Simulation summary

We ran DFT (PBE) on defect chalcopyrite Ga2Se4Zn in I-4, no. 82 (+3% biaxial strain in the (001) plane, other dimensions held) and found that its hole mass (harmonic mean over directions) is 0.374 m_e, its energy relative to the unstrained cell is 9.758 meV/atom and its mean in-plane stress, positive in tension is 2.087 GPa.